DFT results

formula	symmetry	case	functional	remark	result
orthorhombic GaNi2Lu6	Immm, #71	relaxed using the r2SCAN functional, a the shortest axis and c the longest	r²SCAN	-	vF (Fermi-surface average) 2.28 ×10⁵ m/s
amorphous In-Ga-Zn oxide (In:Ga:Zn = 1:1:2)	-	Ga atom (neighbours O at 1.85, 1.88 and 1.90 Å; nearest metal Ga at 3.14 Å; 1.73 Å from the defect) with the most spin in its sphere at an O vacancy (charge +1; the missing O was bonded to 2 Ga and 1 Zn; nearest metals Ga at 1.7 Å, Ga at 2.2 Å, Ga at 3.1 Å, Zn at 3.3 Å and Zn at 3.4 Å)	r²SCAN	not checked against measurements; a learned potential made the glass; this method's Ga and In couplings were 30 to 70% too small in two measured radicals; the isotropic part lacks core polarization; this form is never the stable one in HSE06	⁶⁹Ga isotropic HFC constant 1509 MHz; ⁶⁹Ga principal HFCC (smallest in magnitude) 1458 MHz; ⁶⁹Ga hyperfine tensor eigenvalue of second-largest magnitude 1459 MHz; largest-magnitude principal value of the ⁶⁹Ga hyperfine tensor 1610 MHz
sapphire (Al2O3)	-	phosphorus interstitial defect	r2SCAN with HSE06 band edges	a lower state may be missing	maximum stable charge state 5 e; lowest stable defect charge state -3 e
a-SiO2 with 4.1 surface OH sites per nm²	-	etch step (*O)3SiF + PF5(g) → (*O)2SiF2 + *OPF4 (PF5 breaking the Si-O back bond), Si center, neighbors before reaction F (1.56 Å), O (1.61 Å), O (1.62 Å) and O (1.63 Å), scission of the 1.61 Å bond, 1.45 nm² cell	transition-state theory on rev-vdW-DF2//r2SCAN+rVV10	r2SCAN+rVV10 missed its lab check on barriers; one patch of a glass that a learned potential made; one site of one small amorphous model; the surface is metastable, as it has a lower form	log10(r/s⁻¹) for barrier crossing per vacant site from the gas at 1 Torr and 25 °C -11.5; log10(r/s⁻¹) for barrier crossing per vacant site from the gas at 1 Torr and 250 °C -6.8; log10(r/s⁻¹) for barrier crossing per vacant site from the gas at 1 Torr and 600 °C -4.0; log10 of the forward rate constant (s⁻¹) at 25 °C, starting from the adsorbed reactant -10.0; log10 of the forward rate constant (s⁻¹) at 250 °C, starting from the adsorbed reactant -1.3; log10 of the forward rate constant (s⁻¹) at 600 °C, starting from the adsorbed reactant 3.4
amorphous In-Zn oxide (In:Zn = 1:3)	-	O atom (bonded to 1 In and 4 Zn; 3.98 Å from the defect) at an O vacancy holding one H (charge +1; as H on metal; the missing O was bonded to 1 In and 3 Zn; nearest metals Zn at 1.9 Å, Zn at 2.0 Å, In at 2.3 Å, Zn at 2.4 Å and Zn at 3.1 Å)	HSE06 on r2SCAN geometries	such values missed their lab check; a learned potential made the glass; the sign means little, as η is near 1	electric quadrupole coupling constant C_Q of the O-17 nucleus 1.71 MHz
clean monoclinic HfO2(-111) slab	-	Cl atom (bonded to Hf of the surface) of the adsorbed product of the step HfCl4 → HfCl3* + Cl*, surface coverage 0.76 nm⁻²	r2SCAN ΔSCF on r2SCAN+rVV10 geometries	not checked against measurements; the product may have lower forms	Cl 2p3/2 binding energy shift relative to Cl bonded to Hf in gas-phase HfCl4 -3.54 eV; initial-state contribution to the Cl 2p3/2 core-level shift relative to Cl bonded to Hf in gas-phase HfCl4 -2.31 eV; Cl 2p3/2 final-state shift (screening part only) vs. Hf-bonded Cl in HfCl4(g) -1.23 eV
gas-phase dissociative ionization e⁻ + MgH(OEt) → Mg(OEt)⁺ + H + 2 e⁻	-	-	PBE0-D3(BJ)//ωB97X-D3(BJ)	not checked against measurements	thermochemical threshold at 0 K 10.14 eV
electron-attachment-induced fragmentation of vapor-phase SiHClI2 into SiClI2⁻ and neutral H	-	-	r2SCAN-D4//ωB97X-D3(BJ)	not checked against measurements	thermochemical threshold at 0 K 0.46 eV
NH3 on the (111) surface of molybdenum	-	-	detailed balance with unit sticking on RPBE//rev-vdW-DF2	the same calculation in rev-vdW-DF2 missed its lab check on binding energies	desorption rate constant at 200 °C, log10(k/s⁻¹) 8.7; desorption rate constant at 300 °C, log10(k/s⁻¹) 9.7; desorption rate constant at 400 °C, log10(k/s⁻¹) 10.4
bare W(110) surface	-	reaction HfCpCl3 → Hf(C5H5)Cl2* + Cl* (HfCpCl3 = trichloro(cyclopentadienyl)hafnium), 1.13 nm² supercell	r2SCAN+rVV10	not checked against measurements	reaction energy to the adsorbed products, relative to the separated reactants -3.40 eV
neutral Ge atom interacting with a neutral Se atom in vacuum	-	energetically lowest electronic state obtained	scalar-relativistic r2SCAN	-	E_HOMO at R = 1.2 Å -4.65 eV; E_HOMO at R = 1.3 Å -5.07 eV; E_HOMO at R = 1.4 Å -5.45 eV; E_HOMO at R = 1.5 Å -5.79 eV; E_HOMO at R = 1.6 Å -6.08 eV; E_HOMO at R = 1.8 Å -6.54 eV
low-density a-InGaZnO4 model with ρ = 4.75 g·cm⁻³	-	O atom (neighbours In at 2.09 Å (which has 4 O), In at 2.10 Å (5 O), In at 2.14 Å (5 O); 2.46 Å from the defect) at an O vacancy holding one H (charge +1; as H on metal; the missing O was bonded to 3 In; nearest metals In at 1.9 Å, In at 2.1 Å, In at 2.1 Å, Zn at 3.2 Å and Zn at 3.4 Å)	HSE06 on r2SCAN geometries	such values missed their lab check; a learned potential made the glass	electric quadrupole coupling constant C_Q of the O-17 nucleus 4.49 MHz; asymmetry parameter η of the electric field gradient tensor 0.41